DFT results

Crystal; Functional; Result
Pd(100) strained by −2% and exposed to Cu at a flux of 0.2 ML/s at 340 K; DFT-PBE; "intralayer diffusion barrier 0.634 eV; step-descent barrier 0.487 eV"
F|Si3|H at +1.5% strain with 15×10¹² holes per cm²; VASP (PBE, rigid bands); Stark shift of the band gap 30 meV